Simulation summary

gas-phase dissociation AlF3(NCMe)⁻ → AlF3⁻ + MeCN, NCMe: acetonitrile by ωB97M-V//ωB97X-D3(BJ) (remark: not checked against measurements) => dissociation energy at 0 K 1.43 eV
Σ33 (441)[1-10] symmetric tilt grain boundary in CsCl-type NiAl by r2SCAN + Landauer transport (remark: this method missed its lab check on pure metals' clean boundaries) => specific resistance 0.540 fΩ m², mean electron reflection probability 36.0 %, Landauer conductance per area 0.6670 ×10¹⁵ S/m²
bulk MgCl₂ crystal in R-3m, etch reaction MgCl2(s) + Hacac(g) → MgCl(acac)(g) + HCl(g) by r2SCAN+rVV10 => overall reaction energy per atom removed 2.02 eV
reaction Mo((CH3)3CN)2(N(CH3)2)(NH2)* → Mo((CH3)3CN)2(N(CH3)2)(NH)* + H* on Mo/N-terminated β-Mo2N(001) by rev-vdW-DF2 (remark: this method puts whole depositions too far uphill; the program warned about an electronic state) => reaction energy (each species adsorbed separately) 0.28 eV
Mo(110) at a terrace loading of 3.6 Cl/nm², etch step *MoOCl2 + *Cl → MoOCl3(g) (the Mo is an adatom, and takes Cl from the terrace), 1.12 nm² slab cell by r2SCAN+rVV10 (remark: the saddle may be that of another motion) => Mo-Cl distance at the transition state (a bond that the reaction forms) 2.61 Å, Mo-Cl distance at the transition state (a bond that the reaction breaks, shortest of 3) 2.59 Å, Mo-Cl distance at the transition state (a bond that the reaction breaks, longest of 3) 4.51 Å, lower bound on the transition state's imaginary frequency 48 cm-1
orthorhombic Si₂N₂O (disilicon dinitride oxide) in #36, vacant O site paired with N on the O site, charge 0, spin 1/2, about Cs symmetry, nucleus: Si with 1 O at 1.63 Å and 3 N at 1.72 Å, 4.16 Å from the atom with the most spin, mean of 2 alike by DD-PBE0 on HSE06 geometries => net spin on the atom (in its Voronoi cell) 0.004 electrons
the reaction Ti(CH3)2Cl2* + H* → Ti(CH3)Cl2* + CH4* on Al-terminated Al3Ti(110) by RPBE//rev-vdW-DF2 => activation barrier from the separately adsorbed reactants 0.76 eV
F⁻-induced scission of the In–O bond of In(OH)₂(H₂O)-OSi(OH)₃ (a model cluster for In silicate) in water, plus 3 explicit H2O, etchant conc. 1 M, route beginning with attachment of the incoming group to the metal by ωB97M-V/SMD//B3LYP-D4 (remark: this method missed its lab check; the change with temperature is unreliable; the metal has fewer neighbors than in many solids, so may react far more easily than its film; the metal may hold too few waters; ωB97M-V's barriers on metals are below measured ones; forms with a further bridge, which can be much lower, were left out) => Gibbs energy barrier at 80 °C (largest rise from the reactants or any minimum reached first) 39.6 kJ/mol, log10 of the Eyring rate per bond in s⁻¹ (80 °C, 1 mol/L of etchant) 7.0
gas-phase dissociation ZnEtCl → ZnCl + C2H5 by r2SCAN-D4//ωB97X-D3(BJ) (remark: not checked against measurements) => bond dissociation energy at 0 K 2.73 eV
reaction AlCpCl* → Al(Cp)* + Cl* on Al/Sc-terminated Al3Sc(111) by optB88-vdW//rev-vdW-DF2 (remark: the same calculation in rev-vdW-DF2 missed its lab check) => activation barrier from the adsorbed reactant 0.20 eV
pair of neutral Fe and Y atoms in vacuum, spin treatment: unrestricted, state: lowest found by scalar-relativistic r2SCAN => expectation value of S² (1.2 Å apart) 0.75, expectation value of S² (1.3 Å apart) 0.75, expectation value of S² (1.4 Å apart) 0.75, expectation value of S² (1.5 Å apart) 0.75, expectation value of S² (1.6 Å apart) 0.76, expectation value of S² (1.8 Å apart) 1.12
gas-phase formation of SiHBr₃ and SiH₃SiH₂Br from SiBr₄ and Si₂H₆ via ligand exchange by transition-state theory with Eckart tunneling on PW6B95-D3(BJ)//ωB97X-D3(BJ) (remark: not checked against measurements) => log10 of the rate constant in cm³ molecule⁻¹ s⁻¹ (100 °C, high-pressure limit) -36.6, log10 of the rate constant in cm³ molecule⁻¹ s⁻¹ (200 °C, high-pressure limit) -31.9, log10 of the rate constant in cm³ molecule⁻¹ s⁻¹ (300 °C, high-pressure limit) -28.7, log10 of the rate constant in cm³ molecule⁻¹ s⁻¹ (400 °C, high-pressure limit) -26.5
amorphous InGaZnO₄ generated with a cooling rate of 3 K/ps, O atom (bonded to 2 In and 1 Zn at 1.89 to 2.04 Å), quenched structure 1, no defects by LAK on r2SCAN geometries (remark: such values missed their lab check; a learned potential made the glass) => quadrupole coupling C_Q of ¹⁷O 5.32 MHz
Al-site Sn at the symmetric tilt grain boundary with (101) boundary plane and [010] tilt axis in θ-CuAl₂, one solute per 0.92 nm² of GB, occupying the most loosely packed Al site by DFT-r2SCAN (remark: not checked against measurements; a lower structure of the clean boundary exists) => segregation energy from a substitutional site in bulk CuAl2 (negative if bound) -0.38 eV
Si3Ge (P-4m2) with In on 12.5% of the Ge sites (1.5×10²¹ cm⁻³), ordered alloy, periodic array of neutral dopants, at the undoped r2SCAN lattice, no spin-orbit coupling by LAK on r2SCAN geometries (remark: not checked against measurements) => dopant scattering potential for holes (rms matrix element times cell volume, between states 0.81 Å⁻¹ apart and 0.34 eV from the band edge) 160 eV Å³
gaseous SiCl by PBE0-D3(BJ) => dipole moment 0.78 D, HOMO energy -5.21 eV, calculated HOMO-LUMO gap 2.14 eV, zero-point energy 3.2 kJ/mol, standard entropy at 298 K 238 J/(mol K), harmonic wavenumber of the strongest infrared band 528 cm-1
electron-impact cracking of Mn(OH)(CO)₃ gas to Mn(CO)₃⁺ + OH + 2e⁻ by r2SCAN-D4//ωB97X-D3(BJ) (remark: not checked against measurements) => thermochemical threshold energy at 0 K 11.70 eV
reactant complex of the gas-phase abstraction Nb((CH3)3CN)(N(CH3)2)3 + H → Nb(CH3C(CH2)(CH3)N)(N(CH3)2)3 + H2, spin-1/2 state by ωB97X-D3(BJ) => entropy at 298 K and 1 bar relative to the separated reactants -89.0 J/(mol K), Nb-H distance (additional bond between the two reactants) 1.84 Å, Nb-H Mayer bond order (additional bond between the two reactants) 0.78, total Hirshfeld charge on the first reactant's atoms 0.15 e, net spin population on the first reactant's atoms 0.89
adsorbate-free Co(0001), surface Co atom (bonded to 9 Co, and to C and O of the adsorbate; level with the adsorbate-free surface's top heavy atom; one of 3 alike) beside intact adsorbed Mo(CO)6, coverage = 1.19/nm2 by PBEsol ΔSCF on r2SCAN+rVV10 geometries (remark: its lab check passed, but had no case like this; its calibration, in a metal, may not carry over; at best metastable, as a reacted form is lower; about the mean of a spin-split line) => core-level Co 2p3/2 binding energy (from the Fermi level, calibrated to one measured line) 778.27 eV
amorphous In-Ga-Zn oxide (In:Ga:Zn = 4:1:1), O atom (of a hydroxyl; neighbours In at 2.12 Å (which has 6 O), In at 2.12 Å (5 O), In at 2.38 Å (6 O); H at 0.978 Å; 0.98 Å from the defect) at interstitial H (charge +1; as a hydroxyl; nearest metals In at 2.3 Å, In at 2.6 Å, Zn at 2.6 Å, In at 2.6 Å and In at 2.8 Å) by r2SCAN with a full core hole (remark: such values missed their lab check; a learned potential made the glass) => shift of the onset of the O K-edge absorption (relative to the same atom without the defect) 2.31 eV, shift of the centroid of the O K-edge absorption (relative to the same atom without the defect) 1.10 eV
bare TiN(100) surface versus an amorphous SiO₂ surface with 4.1 OH per nm², initial uptake of (2,4-dimethylpentadienyl)(ethylcyclopentadienyl)ruthenium after the inhibitor pyridine (100 Pa; a full layer wherever it stays), precursor pressure at the surface 10 Pa by transition-state theory on rev-vdW-DF2//r2SCAN+rVV10 (no better than guessing on published processes) (remark: this method missed its lab check on sticking probabilities; first steps on ideal surfaces, not a film's selectivity; one patch of a glass that a learned potential made; the slab has a lower form; this approach missed its lab check on selectivity; uptake on SiO2 is rough; uptake on TiN(100) may be too low) => log10 of the uptake rate on TiN(100) over that on SiO2 (250 °C) -65.0, log10 of the uptake rate on TiN(100) over that on SiO2 (350 °C) -55.6
dissociative ionization of gaseous OCH₂CF₃ by electron impact to give rearranged CF₃CH₂⁺, neutral O and 2 outgoing electrons, parent molecule: 2,2,2-trifluoroethoxyl radical by CCSD(T)//ωB97X-D3(BJ) (remark: not checked against measurements) => thermochemical threshold energy at 0 K 12.84 eV
low-cristobalite SiO₂(101) with 4.9 single silanol groups per square nanometre, reaction O-Hf(NEt2)3* + H → O-Hf(NEt2)2(NEtCHMe)* + H2 (hydrogen abstraction by a radical; following O-H* + Hf(NEt2)4 → O-Hf(NEt2)3* + HNEt2; the grafted Hf is bonded to one O and one OH of the surface), in-plane supercell area 1.63 nm² by HSE06-D3(BJ)//r2SCAN+rVV10 (remark: not checked against measurements; no saddle was found) => overall barrier (largest rise from any state to a later one, desorption included) 0.06 eV
a free-standing (111) film of 5 cation layers cut from monoclinic (P21/c) HfO2, with 3 NH3 taken up on each face per 49 Å² cell by PBEsol on r2SCAN+rVV10 geometries (remark: not checked against measurements) => surface energy (mean of both faces, relative to the crystal and free NH3 at 0 K) 0.34 J/m², energy relative to the bulk monoclinic (P21/c) phase and free NH3 at 0 K 104.4 meV per cation, energy change from the bare film (per NH3 taken up, negative if favorable) -1.069 eV